formula	space group	method	result
BaCaPBr	No. 160	r²SCAN+rVV10	absolute value of eQV_zz/h at the bromine nucleus 15.4 MHz; maximum bromine nuclear quadrupole resonance (NQR) frequency 7.69 MHz
CaBiInCl6	No. 163	r²SCAN+rVV10	absolute value of eQV_zz/h at the bismuth nucleus 25.9 MHz; maximum bismuth nuclear quadrupole resonance (NQR) frequency 4.32 MHz; V_zz(In) 0.38 ×10²¹ V/m²; In quadrupolar asymmetry parameter η_Q 0.00; absolute value of eQV_zz/h at the indium nucleus 7.09 MHz; maximum indium nuclear quadrupole resonance (NQR) frequency 1.18 MHz
BaNi2In	No. 166	r²SCAN	absolute value of eQV_zz/h at the nickel nucleus 16.0 MHz; maximum nickel nuclear quadrupole resonance (NQR) frequency 8.01 MHz; V_zz(In) 24.0 ×10²¹ V/m²; In quadrupolar asymmetry parameter η_Q 0.00; absolute value of eQV_zz/h at the indium nucleus 447 MHz; maximum indium nuclear quadrupole resonance (NQR) frequency 74.5 MHz
Ca2Ir3PdSn4	No. 115	r²SCAN	absolute value of eQV_zz/h at the palladium nucleus 103 MHz; maximum palladium nuclear quadrupole resonance (NQR) frequency 31.0 MHz
ScRuRhIn	Pmmm	r²SCAN	absolute value of eQV_zz/h at the indium nucleus 111 MHz; maximum indium nuclear quadrupole resonance (NQR) frequency 17.5 MHz
K3Ce3TiS8	No. 166	r²SCAN+rVV10	absolute value of eQV_zz/h at the titanium nucleus 4.25 MHz; maximum titanium nuclear quadrupole resonance (NQR) frequency 0.912 MHz
Ba3AuIn3Ge2	P-62m	r²SCAN	absolute value of eQV_zz/h at the indium nucleus 104 MHz; maximum indium nuclear quadrupole resonance (NQR) frequency 17.2 MHz; V_zz(Ge) -19.5 ×10²¹ V/m²; Ge quadrupolar asymmetry parameter η_Q 0.00; absolute value of eQV_zz/h at the germanium nucleus 92.6 MHz; maximum germanium nuclear quadrupole resonance (NQR) frequency 15.4 MHz
BaCo2Si2	I4/mmm	r²SCAN	absolute value of eQV_zz/h at the cobalt nucleus 26.3 MHz; maximum cobalt nuclear quadrupole resonance (NQR) frequency 5.64 MHz; V_zz(Si) 2.23 ×10²¹ V/m²; Si quadrupolar asymmetry parameter η_Q 0.00